DFT results

Formula  Space group  Method  Result
monoclinic C3 Ru1 Sc2 W1  Cm  r2SCAN  C11 298 GPa; C12 104 GPa; C13 152 GPa; C22 325 GPa; C23 86.4 GPa; C33 402 GPa
monoclinic Ag1 Al6 Pd5  P2/m  r2SCAN  C11 259 GPa; C12 144 GPa; C13 80.9 GPa; C22 193 GPa; C23 143 GPa; C33 253 GPa
rhombohedral silver hexafluorophosphate  R-3  r2SCAN  C11 32.3 GPa; C12 11.9 GPa; C13 13.6 GPa; C33 36.0 GPa; C44 11.4 GPa; C14 -5.1 GPa
Ca3Mg7In4  C2/m  r2SCAN  C46 -0.6 GPa
SmNi2P2  I4/mmm  r2SCAN  C11 281 GPa; C12 74.2 GPa; C13 102 GPa; C33 226 GPa; C44 114 GPa; C66 70.6 GPa
triclinic C8H5N5  P-1  r2SCAN+rVV10  C44 7.1 GPa; C55 6.5 GPa; C66 12.7 GPa; C14 1.2 GPa; C15 -2.4 GPa; C16 -3.1 GPa
orthorhombic Fe1 O3 Tl1  Pnma  r2SCAN+U  C44 78.5 GPa; C55 58.7 GPa; C66 76.7 GPa
orthorhombic As1 Pd1 Zr1  Pmmn  r2SCAN  C11 221 GPa; C12 123 GPa; C13 132 GPa; C22 230 GPa; C23 108 GPa; C33 223 GPa
monoclinic Co1 Ge4 Ni3  Pm  r2SCAN  C44 90.9 GPa; C55 121 GPa; C66 123 GPa; C15 0.0 GPa; C25 -1.5 GPa; C35 1.9 GPa
Ca2Au2AsP  P-6m2  r2SCAN  C11 165 GPa; C12 89.5 GPa; C13 28.5 GPa; C33 90.4 GPa; C44 26.8 GPa
ZnSO4·H2O  C2/c  r2SCAN  C44 26.6 GPa; C55 37.8 GPa; C66 24.5 GPa; C15 -26.2 GPa; C25 -9.2 GPa; C35 -8.6 GPa
orthorhombic Br3 F3 N3 P3  Cmc21  r2SCAN+rVV10  C44 3.4 GPa; C55 8.5 GPa; C66 10.2 GPa
monoclinic Pt1 Sc6 Se5  C2/m  r2SCAN  C46 11.2 GPa
monoclinic Cr1 Cu1 O8 P2  P21/m  r2SCAN+U  C46 8.0 GPa
monoclinic As2 Ca2 Pd1  C2/m  r2SCAN  C44 29.7 GPa; C55 38.1 GPa; C66 27.7 GPa; C15 -10.9 GPa; C25 -6.3 GPa; C35 -22.3 GPa
monoclinic Cr2 Te4 Zr1  C2/m  r2SCAN+rVV10  C44 30.8 GPa; C55 32.5 GPa; C66 39.7 GPa; C15 -4.2 GPa; C25 4.1 GPa; C35 11.8 GPa
monoclinic Ba3 Fe2 O8  C2/m  r2SCAN+U  C11 110 GPa; C12 50.8 GPa; C13 62.3 GPa; C22 100 GPa; C23 58.8 GPa; C33 136 GPa
monoclinic As3 Bi4 Te1  Pm  r2SCAN+rVV10  C46 13.5 GPa
orthorhombic As3 La4 O4  Amm2  r2SCAN  C11 138 GPa; C12 40.5 GPa; C13 43.5 GPa; C22 149 GPa; C23 51.5 GPa; C33 104 GPa
rhombohedral Cr1 Ge1 S3  R-3  r2SCAN+rVV10  C11 153 GPa; C12 36.7 GPa; C13 13.6 GPa; C33 39.3 GPa; C44 10.0 GPa; C14 0.0 GPa
Zr3Mn7Fe2  R-3m  r2SCAN  C11 175 GPa; C12 45.7 GPa; C13 40.7 GPa; C33 204 GPa; C44 73.5 GPa; C14 2.4 GPa
B2 ScZn  Pm-3m  r2SCAN  C11 119 GPa; C12 64.2 GPa; C44 75.5 GPa
orthorhombic Mo1 Ni1 Ru1 W1  Pmmm  r2SCAN  C44 165 GPa; C55 177 GPa; C66 221 GPa
monoclinic tin selenohypodiphosphate  P21/c  r2SCAN+rVV10  C11 57.5 GPa; C12 16.7 GPa; C13 14.9 GPa; C22 32.7 GPa; C23 20.7 GPa; C33 35.4 GPa